Calculated properties

HSE06 predicts that the ordered Si0.5Ge0.5 (100) surface (#5) (7.9-Å-thick slab passivated with hydrogen) has a distance between the film's outermost nuclei other than H of 7.158 Å and a shortest distance between two atoms other than H of 2.337 Å.

r2SCAN predicts that the SnGe2 (001) surface (#141) (13.5-Å-thick slab passivated with hydrogen) has a distance between the film's outermost nuclei other than H of 11.99 Å and a shortest distance between two atoms other than H of 2.512 Å.